## trigonal intermetallic Pt₂Al₃ [P3̄m1, No. 164], freestanding 0.21-nm-thick (011̄2)-oriented thin film, thickness of 3 atomic planes
RPBE on rescaled r²SCAN geometries results
N(EF): 0.410 states/(eV atom)

## cubic intermetallic Al₃Sc [Pm3̄m, No. 221], randomly distributed substitutional Ir on Al sites, 4% of Al sites, equivalent to 2.9 per 100 total lattice sites
r²SCAN on PBEsol geometries results
N(EF): 0.33 states/(eV atom)

## cubic osmium silicide OsSi [Pm3̄m, No. 221], freestanding nanowire (growth direction [110], diameter 0.79 nm), 16-atom Os₈Si₈ repeat unit
DFT-r2SCAN results
remark: magnetic here, unlike the bulk, perhaps spuriously
N(EF): 0.365 states/(eV atom)

## hexagonal intermetallic Al₃Ir [P6₃/mmc, No. 194], freestanding 1.49-nm-thick (112̄0)-oriented thin film, thickness of 7 atomic planes
PBEsol on rescaled r²SCAN geometries results
N(EF): 0.201 states/(eV atom)

## orthorhombic nickel silicide Ni₂Si [Pnma, No. 62], randomly distributed substitutional Ni on Si sites, 19% of Si sites or 6.2 defects per 100 total sites, initial magnetic moments parallel
LDA on PBEsol geometries results
N(EF): 0.61 states/(eV atom)

## CuAl2 [I4/mcm], free-standing 0.8 nm thick (100) film, 8 atomic layers, both faces Al-terminated and cut 1.09 Å above the next Al layer, with 3.5 N atoms/nm² adsorbed in an ordered layer on the top face
RPBE on rescaled r²SCAN geometries results
remark: partly reconstructed from the ideal cut
N(EF) per atom of the conductor: 0.392 states/(eV atom)

## tetragonal tantalum silicide Ta₂Si [I4/mcm, No. 140], freestanding 1.76-nm-thick (101)-oriented thin film, 27 atomic layers, Ta termination top and bottom, bulk-truncated d12(Ta–Si) = 0.34 Å
PBEsol + non-self-consistent spin-orbit coupling on rescaled r²SCAN geometries results
N(EF): 0.559 states/(eV atom)

## Ti₇₂B₁₈N₁₀ as a non-crystalline solid, liquid-quenched
LDA on PBEsol geometries results
remark: a learned potential made the glass
electronic density of states at the Fermi energy: 0.98 states/(eV atom)

## cubic Rh [Fm3̄m, No. 225], randomly distributed substitutional Hf on Rh sites, 12.0 defects per 100 lattice sites
r²SCAN on PBEsol geometries results
N(EF): 1.0 states/(eV atom)

## hexagonal Re [P6₃/mmc, No. 194], freestanding nanowire (growth direction [0001], diameter 1 nm), 24-atom repeat unit
PBEsol + non-self-consistent spin-orbit coupling on rescaled r²SCAN geometries results
N(EF): 1.26 states/(eV atom)

## hexagonal molybdenum phosphide MoP [P6̄m2, No. 187], freestanding 1.13-nm-thick (112̄0)-oriented thin film, 7 layers of atoms, upper face decorated with ordered hydrogen adatoms at an areal density of 5.6 nm⁻²
DFT-r2SCAN results
remark: magnetic here, unlike the bulk, perhaps spuriously; functionals differ widely on its moments
N(EF) per atom of the conductor: 0.372 states/(eV atom)

## NiAl [Pm-3m], randomly placed W atoms on Al sites, 6.1 per 100 lattice sites, or 12% of the Al sites
r²SCAN on PBEsol geometries results
N(EF): 0.45 states/(eV atom)